DFT results

the gas-phase reaction TiI4 + H2O → TiI3(OH) + HI by CCSD(T)//PBE0-D3(BJ) (remark: not checked against measurements) -> 298 K reaction enthalpy 11.7 kJ mol⁻¹
W (Im-3m), randomly placed interstitial B atoms, 3.0 per 100 lattice sites by r²SCAN on PBEsol geometries -> estimated relative weight of W states in the Fermi-level PDOS 99 %, estimated relative weight of B states in the Fermi-level PDOS 1 %
InGaZnO<sub>4</sub> in a low-density amorphous state at 5.53 g/cm³, Zn atom (neighbours O at 1.94, 1.99, 2.04 and 2.35 Å; nearest metal Ga at 2.96 Å; 6.34 Å from the defect) at an O vacancy holding one H (charge 0; as H on metal; the missing O was bonded to 1 In, 2 Ga and 1 Zn; nearest metals Ga at 1.8 Å, In at 2.5 Å, Ga at 2.6 Å, Zn at 2.6 Å and Zn at 3.3 Å) by r2SCAN meta-GGA (remark: not checked against measurements; a learned potential made the glass; it may ionize in a larger cell; the isotropic part lacks core polarization; this form is never the stable one in HSE06) -> ⁶⁷Zn isotropic hf coupling 18.6 MHz, principal ⁶⁷Zn hyperfine coupling constant of smallest magnitude 18.4 MHz, intermediate-magnitude ⁶⁷Zn A-tensor principal component 18.5 MHz, ⁶⁷Zn hyperfine principal value (largest in magnitude) 19.1 MHz
W substituting for Rh at the Σ5 (310)[001] symmetric tilt grain boundary in CsCl-type RhAl, substituting on the most compressed Rh site, one solute atom per 0.84 nm² by r2SCAN meta-GGA (remark: not checked against measurements) -> E<sub>seg</sub> relative to a substitutional site in bulk RhAl (negative if bound) 0.31 eV
the first intermediate in the aqueous cleavage of the Si-N bond of Si(NH2)3-NH2 (a cluster model of silicon nitride) by OH⁻ with N(CH3)4⁺, 3 further explicit waters, etchant at 1 mol/L, its parts already together, associative path; at this point: adduct by ωB97M-V/SMD//B3LYP-D4 -> bond order (Wiberg) of the Si–N linkage to the departing fragment 0.70, IAO charge on the central Si atom 1.70 e, leaving N atom charge (IAO) -1.01 e, WBI(Si–O, new bond) 0.52
MgO (Fm-3m), Zn on Mg's site, in its lowest form at each charge by HSE06 hybrid DFT (remark: not checked against measurements) -> change in defect formation energy at -1.5% volumetric strain under hydrostatic deformation, charge state 0 16 meV, change in defect formation energy at +1.5% volumetric strain under hydrostatic deformation, charge state 0 -15 meV, formation energy shift for q = 0 under -2% in-plane biaxial strain on (001), energetically preferred orientation 28 meV, formation energy shift for q = 0 under +2% in-plane biaxial strain on (001), energetically preferred orientation -30 meV, E<sub>form</sub>(ε = -1%) − E<sub>form</sub>(ε = 0), uniaxial σ ∥ [110], q = 0, lowest-energy orientation 6 meV, E<sub>form</sub>(ε = +1%) − E<sub>form</sub>(ε = 0), uniaxial σ ∥ [110], q = 0, lowest-energy orientation -7 meV
non-crystalline Ga-Zn oxide of metal composition Ga:Zn = 1:1, O atom (bonded to 3 Ga; 2.42 Å from the defect) at an O vacancy holding two H (charge +2; as one H on metal and a hydroxyl; the missing O was bonded to 2 Ga and 2 Zn; nearest metals Ga at 1.8 Å, Zn at 2.6 Å, Zn at 2.9 Å, Ga at 3.0 Å and Zn at 3.1 Å) by HSE06 on r²SCAN geometries (remark: such values missed their lab check; a learned potential made the glass) -> ¹⁷O QCC (C_Q) 5.30 MHz
Li2Rh3B2 (Pbam), r2SCAN structure, axes c < a < b by r²SCAN + Boltzmann transport with a constant mean free path (remark: not checked against measurements) -> orbital MR (B ⊥ I, Bλ = 100 T nm, three-axis average) 1.3 %, orbital MR (B ⊥ I, Bλ = 1000 T nm, three-axis average) 34 %, longitudinal orbital magnetoresistance Δρ/ρ at Bℓ = 100 T nm, averaged over three axes 0.34 %, longitudinal orbital magnetoresistance Δρ/ρ at Bℓ = 1000 T nm, averaged over three axes 8.4 %